formula  space group  system  expt.  method  remark  result
(100)-oriented tetragonal CaCo2B2N surface  I4/mmm  film 6.9 angstroms in thickness  -  HSE06  -  net magnetic moment 0.49 μB/atom
cubic Sr6TiO8  Fm-3m  substitutional scandium impurity at the strontium site, 1 in every 12 substituted  -  HSE06  -  calculated widest gap near the Fermi level 4.154 eV; calculated gap between filled and empty levels 0.053 eV; largest spin moment on one atom 0.631 μB
PdAuAg  -  film with its surfaces parallel to the (100) planes, film thickness ~9 Å, plane indexed on the ordered lattice  -  TASK  -  density of states within about 0.2 eV of the Fermi level 0.307 states/eV per atom
triclinic TiSnPt2Se8  P-1  substitutional antimony impurity at the platinum site, 1 in every 4 substituted  -  HSE06  -  density of states within about 0.4 eV of the Fermi level 0.179 states/eV per atom
(010)-oriented orthorhombic Ti4Ni2P3 surface  Amm2  film 16.1 angstroms in thickness  -  GGA-PBEsol  doubtful: the smearing may have much effect on the result  work function 3.75 eV
tetragonal NbMnPd2  P4/mmm  substitutional vanadium impurity at the niobium site, 1 in every 8 substituted  -  GGA-PBEsol  doubtful  density of states within about 0.4 eV of the Fermi level 0.532 states/eV per atom; spin polarisation near the Fermi level -69.45 %; net spin moment of the cell 14.78 μB; largest spin moment on one atom 2.832 μB
triclinic ordered InTe0.5S2.5  P1  -  -  TASK  doubtful  hole mass (harmonic mean over directions) 3.284 m_e
monoclinic In2Ga3P4As  Cm  -  -  HSE06  -  calculated widest gap near the Fermi level 1.092 eV; calculated gap between filled and empty levels 1.092 eV
rhombohedral Co3Ni2  R-3m  -  Co0.6Ni0.4 (alloy, Fm-3m): saturation moment per atom = 1.33 μB  N12  -  net magnetic moment 1.18 μB/atom
La3ZnN  R-3c  -  -  GGA-PBEsol  -  volume 24.7 Å³/atom
C15 NbCr2  Fd-3m  substitutional zirconium impurity at the niobium site, 1 in every 8 substituted  -  v2-sregTM  -  density of states within about 0.4 eV of the Fermi level 1.032 states/eV per atom
tavorite-type LiNiSO4F  -  neutral missing oxygen atom (site 2 of 4), relative to the pure elements, supercell of 32 atoms  -  r²SCAN+rVV10  -  formation energy 3.06 eV
monoclinic potassium tetrachloridoferrate(III) (KFeCl4)  P2_1/c  -  -  HSE06  -  net magnetic moment 0.83 μB/atom
beta-diarsenic tritelluride  -  nanosheet, 1-layer slab  bulk As2Te3 (amorphous): optical gap = 0.82 eV (298 K, Tauc extrapolation, optical absorption)  HSE06+D3  -  calculated band gap 0.92 eV
orthorhombic CdZnSSe  Pmm2  substitutional gallium impurity at the zinc site (site 2 of 3), 1 in every 6 substituted  -  MS0  doubtful: it includes the strain energy of another functional's geometry  substitution energy 1.42 eV
reidite (zirconium(IV) silicate)  I4_1/a  substitutional gallium impurity at the silicon site, 1 in every 10 substituted  -  MS0  doubtful: it includes the strain energy of another functional's geometry  substitution energy 4.82 eV
triclinic BiTe2Br4  P-1  substitutional antimony impurity at the tellurium site (site 2 of 2), 1 in every 8 substituted  -  LDA  -  net spin moment of the cell 1 μB; largest spin moment on one atom 0.224 μB
tetragonal TiCu3Zn4  P4/mmm  neutral zinc antisite on the titanium site, 32-atom simulation cell  -  HSE06  -  density of states within about 0.4 eV of the Fermi level 0.315 states/eV per atom
(010)-oriented orthorhombic Mg5Rh6Sn surface  Cmmm  film 19.7 angstroms in thickness  -  MACE-MPA-0 (machine-learned potential)  -  surface energy 1.49 J/m2
orthorhombic TiCoGe  Pnma  substitutional silicon impurity at the germanium site, 1 in every 8 substituted  -  r²SCAN  -  density of states within about 0.4 eV of the Fermi level 0.705 states/eV per atom
trigonal Cs2NaMnH6  P-3m1  neutral missing cesium atom, relative to the pure elements, supercell of 30 atoms  -  vdW-DF-cx  doubtful: it includes the strain energy of another functional's geometry  formation energy 1.44 eV
orthorhombic Au4Ag3Bi  Pmma  neutral missing silver atom (site 3 of 3), relative to the pure elements, supercell of 32 atoms  -  MACE-MPA-0 (machine-learned potential)  doubtful: the cell, or its vacuum, may be too small for this result  formation energy 0.31 eV
hexagonal Co6ZrSi4  P-6m2  neutral missing cobalt atom (12-fold site), 33-atom simulation cell  -  HSE06  -  density of states within about 0.4 eV of the Fermi level 0.253 states/eV per atom
tetragonal CsK2I3  I4/mmm  -  -  r²SCAN  -  shear modulus (Hill average) 5.36 GPa; Young's modulus (Hill average) 13.83 GPa; elastic constant C11 17.65 GPa; elastic constant C12 12.07 GPa; elastic constant C13 2.96 GPa; elastic constant C33 27.05 GPa
orthorhombic InSn2Br5  Fmmm  substitutional zinc impurity at the indium site, 1 in every 4 substituted  -  r²SCAN  doubtful: the cell's symmetry or starting geometry may have kept it from a lower structure  mean distance from the doped site to its 10 nearest neighbours 3.459 Å; change in volume per atom -1.814 %
SrPo  Fm-3m  (110) surface, 11.9 Å film  -  revTPSS  -  calculated band gap 1.20 eV
rhombohedral MnNiF6  R-3  neutral missing nickel atom, 32-atom simulation cell  -  LDA+U  doubtful: the moment doesn't fit the electron count, so bands are partly filled on this k-mesh  calculated widest gap near the Fermi level 1.987 eV; calculated gap between filled and empty levels 0.000 eV
SnPtSe4  C2/m  sheet, 2 layers  -  optB88-vdW  -  hole mass (harmonic mean over directions) 0.449 m_e
tetragonal NbPd2Al  P4/mmm  neutral niobium antisite on the aluminum site, 32-atom simulation cell  -  r²SCAN  -  density of states within about 0.4 eV of the Fermi level 0.660 states/eV per atom
hexagonal HfZrCGe  P-6m2  neutral zirconium antisite on the hafnium site, relative to the pure elements, supercell of 32 atoms  -  HSE06  doubtful: it includes the strain energy of another functional's geometry  formation energy -0.08 eV
SnPtO4  -  neutral missing tin atom in a sheet, 36-atom simulation cell  -  HSE06  -  calculated gap between filled and empty levels 1.303 eV
cubic CuMn2Se4  Fd-3m  neutral selenium antisite on the copper site, 28-atom simulation cell  -  GGA-PBEsol  -  density of states within about 0.4 eV of the Fermi level 0.633 states/eV per atom; spin polarisation near the Fermi level -39.75 %; net spin moment of the cell 19.65 μB; largest spin moment on one atom 2.572 μB